crystal & space group & case & observed & functional & remark & magnetic moment per atom [μ_B/atom] \\
\hline
AgLiMn$_2$O$_4$ & Pmm2 & - & - & DFT-PBEsol & - & 1.0 \\
CoFe & R-3m & at 7.5 GPa & CoFe (CsCl type (B2), Pm-3m) at ambient pressure: saturation moment per atom = 2.35 μB (atomically ordered) & PBE+D2 & - & 2.0 \\
Mn$_5$Co$_3$Pt$_2$ & P4/mmm & - & - & DFT-PBEsol & - & 2.0 \\
CsCl-type NiMn & - & - & - & RPBE & - & 2.2 \\
Co3Cu2 & P3m1 & - & - & DFT-r2SCAN & - & 1.1 \\
MnSnCl6 & R3 & +2% biaxial strain in the (0001) plane & - & rev-vdW-DF2 & - & 0.6 \\
Ni$_{15}$Al$_4$Ge & P4/mmm & [110], [001] shear strain component = +1.5% & - & DFT-PBEsol & - & 0.0 \\
MnFeGe$_2$O$_6$ & C2/c & - & - & DFT-r2SCAN & - & 0.0 \\
RuFeAl$_2$ & P4/mmm & 6 GPa & - & DFT-PBE & doubtful & 0.2 \\
Mn3Ga & Pm-3n & +1% uniaxial strain along [111], other dimensions held & unstrained Mn3Ga (D022, I4/mmm): saturation moment per atom = 0.26 μB & DFT-r2SCAN & - & 2.9 \\
Ni$_2$AgCuPd$_2$ & Amm2 & - & - & DFT (LDA) & doubtful & 0.2 \\
InMnO$_2$ & Pna2$_1$ & - & - & PBE+U & - & 0.0 \\
Mn$_2$PtPd$_5$ & P4/mmm & (110) in-plane biaxial strain of +1.6% & - & DFT-PBEsol & - & 1.1 \\
SnNiBO$_4$ & Cmce & - & - & DFT-r2SCAN & - & 0.0 \\
Fe$_3$Co$_3$PtNi$_5$ & Pm & - & - & DFT-PBEsol & - & 1.4 \\
CoAg2Al & P3m1 & spins alternating (10-10) planes & - & DFT-PBE & - & 0.0 \\